Computed values

crystal; symmetry; functional; remark; energy of formation [eV/atom]
FeCo4Pd; P2/m; r²SCAN; -; 0.01
rhombohedral BiRa4P3H4; R3m; r²SCAN; -; -0.72
hexagonal CuHfGe; P63/mmc; SOGGA; -; -0.55
Cs2NaInI4; P2/m; rSCAN; doubtful: it includes the strain energy of another functional's geometry; -1.44
tetragonal In2Ru3Ta; P4/mmm; PBEsol; -; -0.19
orthorhombic ordered Ta0.5Nb0.5Au4; Cmmm; PBEsol; doubtful: it relaxed to a cell whose proportions differ from the given one's by over 8%; -0.10
tetragonal Ru2WSi; P4/mmm; rev-vdW-DF2; doubtful: it includes the strain energy of another functional's geometry; -0.29
rhombohedral ordered InP0.75Sb0.25; R3m; r²SCAN; -; -0.30